Computed values

r2SCAN gives alpha-AgSbS2 (No. 15) (ε_biax = -2.4% in the (100) plane) an electron effective mass of 0.56 m_e. rev-vdW-DF2 predicts that Ta2Sn2SSe7 (No. 156) (ε_biax = -0.8% in the (0001) plane) has a mean atomic volume of 23.5 Å³ per atom.